DFT-r2SCAN run on V_Si near the SiO₂/Si₀.₂₅Ge₀.₇₅(001) interface (Si₀.₂₅Ge₀.₇₅ strain-relaxed), 2.4 angstroms inside the Si₀.₂₅Ge₀.₇₅ from interface 1, at a site with 2 Ge and 2 Si bonds (remark: one site in one model; includes a wider rearrangement of the stack; the same calculation in HSE06 missed its lab check) finished: defect transition level (0/-1) above EV of Si₀.₂₅Ge₀.₇₅ = 0.06 eV